Computed values

a 2-atom Ni cluster on θ-TaN(0001), with a full layer of NH in the places of the next N, unreacted with the surface / DFT (PBEsol) (remark: the same calculation in r2SCAN+rVV10 missed its lab check; rests on an intact structure that is metastable against reacting with the surface; an idealized termination) / energy of the heaped or upright form less the flat-lying form: -0.01 eV
MoO(CH2CHCHCH2) adsorbed on Mo(110) / rev-vdW-DF2 (remark: close to its periodic image, so may depend on the cell's size) / Mo–C bond length in the adsorbate: 2.29 Å / Mo–H bond length in the adsorbate: 1.97 Å / Mo–O bond length in the adsorbate: 2.06 Å
an O vacancy near the interface of amorphous Al2O3 on amorphous In3GaZn2O8, 1.4 Å into the amorphous Al2O3 from interface 2, at a site bonded to 3 Al / TASK (remark: one site in one model; a metastable level in HSE06; includes a wider rearrangement of the stack; not converged with the cell's size; the same calculation in HSE06 missed its lab check) / E(+1/0) − EV, with EV of amorphous In3GaZn2O8: 1.94 eV
CH3C(CH2)O* dissociation to CH3C(CH)O* + H* at the (0001) surface of ruthenium / rev-vdW-DF2 (remark: this method missed its lab check) / activation energy (Ea) relative to the adsorbed reactant state: 0.30 eV